DFT results

According to PBEsol, Co1 Hf1 Mn1 Pt1 (Pmmm, #47) has a lowest optical phonon at the zone centre (negative if imaginary) of 114.8 cm⁻¹.
At the SevenNet-l3i5 (machine-learned potential) level, Cr1 Mo3 N4 (R3̄m, #166) (remark: without LO-TO splitting) shows a top optical phonon of 601 cm-1.
According to r2SCAN+SOC, Er1 Tl3 (Pm3̄m, #221) has a largest spin moment on one atom of 2.449 μB and a largest orbital moment on one atom, in size of 1.979 μB.
At the LDA (VWN) level, Cr1 Mn2 Pt1 (Fm3̄m, #225) (using the CrMn₂Co cell parameters) (remark: doubtful) shows a density of states within about 0.2 eV of the Fermi level of 1.229 states/eV per atom, a mean Fermi velocity of 1.966 10⁵ m/s, a spin polarisation near the Fermi level of 9.84 % and a largest spin moment on one atom of 2.884 μB.